Simulation summary

With TASK, we obtain for KBaP (space group F-43m) (remark: doubtful) an orientationally averaged effective hole mass (harmonic average) of 1.519 m_e.
With HSE06 hybrid DFT, we obtain for CdZn₄S₅ (space group R3m, No. 160) a cell parameter a of 3.891 Å, a lattice parameter c of 48.06 Å, a volumetric mass density of 4.223 g/cm³, an average nearest-neighbour interatomic distance of 2.363 Å, a distance from zinc to the closest atom in its first coordination shell of 2.342 Å and a d_max from Zn to its first coordination shell of 2.375 Å.
Calculations on NaIn₃ (space group I4/mmm, No. 139) with OFR2 yield a heat of formation of -0.1 eV per atom.
With r2SCAN meta-GGA, we obtain for Lu₄CNO₂ (space group I4/mmm, No. 139) a DOS within ~0.2 eV of EF of 0.155 states/eV per atom.